Simulation summary

ωB97M-V//r²SCAN+rVV10 run on TMS-capped α-cristobalite SiO2(101) (2.4 OTMS/nm², 2.4 OH/nm²), etch step (*O)Si(CH3)3 + HF(g) + NH3(g) → *OH + NH3(g) + SiF(CH3)3(g) (HF breaking the last Si-O back bond, with NH3 as the proton's relay), surface unit cell of 1.63 nm² (remark: r2SCAN+rVV10 missed its lab check on barriers) finished: Ea from the adsorbed state = 1.04 eV, ETS − E_separated reactants = -0.31 eV, energy barrier of the back reaction from the adsorbed products = 1.01 eV, highest overall barrier between any state and a later state, with the desorption step counted = 1.06 eV